Simulation summary

Calculations on tetragonal Mg₄RhCu₃ in P4/mmm, tetragonal with DFT-r2SCAN yield a free-carrier plasma energy without interband screening of 6.54 eV, a minimum Drude plasma frequency over polarization directions of 6.22 eV, a lowest plasmon frequency of 14.10 eV, a Q_LSP (−ε′/ε″) at 633 nm of 0.78, an opaque-surface solar absorptance α_sol of 24 % and a visible light transmittance of a 10 nm film of 29 %.